Calculated properties

- TiGa2, (001) thin film, ≈12 Å thick, Ga → In substitution at the outermost Ga sites: DFT (PBEsol) average nearest-neighbour interatomic distance 2.684 Å, z_max − z_min of the atomic positions 11.04 Å, nearest-neighbor distance between a substituted site and the rest of the film 2.830 Å
- trigonal TaNbN (#164), (11-20) slab, 9.3 Å thin film: DFT (r2SCAN) average nearest-neighbour interatomic distance 2.108 Å, vertical distance between the film's topmost and bottommost nuclei 7.760 Å, minimum atomic pair distance r_min 2.043 Å
- MgHfNiCu (F-43m), (110) surface, 8.8 Å film: DFT (r2SCAN) average nearest-neighbour interatomic distance 2.575 Å, vertical distance between the film's topmost and bottommost nuclei 6.879 Å, minimum atomic pair distance r_min 2.510 Å
- CsKCd2P2 (P-3m1), (11-20) surface, 8.8 Å film: hybrid DFT (HSE06) average nearest-neighbour interatomic distance 2.776 Å, vertical distance between the film's topmost and bottommost nuclei 8.013 Å, minimum atomic pair distance r_min 2.396 Å
- HgBiAs, (11-20) thin film, ≈8 Å thick, Hg → Zn substitution at the outermost Hg sites: DFT (PBEsol) average nearest-neighbour interatomic distance 2.660 Å, z_max − z_min of the atomic positions 6.600 Å, nearest-neighbor distance between a substituted site and the rest of the film 2.670 Å
- tetragonal CaPdPtGe2 (#119), (1 0 0) slab, 4.3 Å thin film: DFT (r2SCAN) average nearest-neighbour interatomic distance 2.518 Å, vertical distance between the film's topmost and bottommost nuclei 3.235 Å, minimum atomic pair distance r_min 2.432 Å
- Pt4Pd5Zn4, (110) thin film, film thickness ~14 Å, plane indexed on the ordered lattice, Ni replacing the outermost Pt atoms: DFT (PBEsol) average nearest-neighbour interatomic distance 2.544 Å, z_max − z_min of the atomic positions 12.31 Å, nearest-neighbor distance between a substituted site and the rest of the film 2.328 Å
- rhombohedral BaLaNO (#160), (11-20) slab, 7.5 Å thin film: hybrid DFT (HSE06) average nearest-neighbour interatomic distance 2.326 Å, vertical distance between the film's topmost and bottommost nuclei 5.905 Å, minimum atomic pair distance r_min 2.242 Å
- tetragonal Zr2Nb2Pd (#139), (1 0 1) slab, 6.5 Å thin film: DFT (r2SCAN) average nearest-neighbour interatomic distance 2.736 Å, vertical distance between the film's topmost and bottommost nuclei 5.445 Å, minimum atomic pair distance r_min 2.691 Å
- monoclinic TiCl3 (#15), two-dimensional crystal, 1-layer-thick film: r2SCAN+D3(BJ) average nearest-neighbour interatomic distance 2.384 Å, z_max − z_min of the atomic positions 2.799 Å, length of lattice vector a 6.109 Å, b-axis lattice constant 10.89 Å
- trigonal Ca2Au6Sb (#164), (10-10) slab, 5.5 Å thin film: DFT (r2SCAN) average nearest-neighbour interatomic distance 2.770 Å, vertical distance between the film's topmost and bottommost nuclei 3.564 Å, minimum atomic pair distance r_min 2.680 Å
- monoclinic NiAu5In4 (#12), (0 1 0) slab, 8.0 Å thin film: DFT (r2SCAN) average nearest-neighbour interatomic distance 2.675 Å, vertical distance between the film's topmost and bottommost nuclei 6.432 Å, minimum atomic pair distance r_min 2.559 Å
- monoclinic Al5NAs4 (#8), (0 1 0) slab, 3.8 Å thin film: hybrid DFT (HSE06) average nearest-neighbour interatomic distance 2.158 Å, vertical distance between the film's topmost and bottommost nuclei 3.093 Å, minimum atomic pair distance r_min 1.800 Å
- orthorhombic WIr2Al8 (#71), (0 0 1) slab, 11.0 Å thin film: DFT (r2SCAN) average nearest-neighbour interatomic distance 2.545 Å, vertical distance between the film's topmost and bottommost nuclei 9.529 Å, minimum atomic pair distance r_min 2.440 Å
- tetragonal WTi3C4 (#139), (1 0 0) slab, 6.4 Å thin film: DFT (r2SCAN) average nearest-neighbour interatomic distance 2.104 Å, vertical distance between the film's topmost and bottommost nuclei 4.397 Å, minimum atomic pair distance r_min 1.977 Å
- tetragonal LaNi2BiSb (#129), (1 0 0) slab, 6.8 Å thin film: DFT (r2SCAN) average nearest-neighbour interatomic distance 2.645 Å, vertical distance between the film's topmost and bottommost nuclei 5.268 Å, minimum atomic pair distance r_min 2.434 Å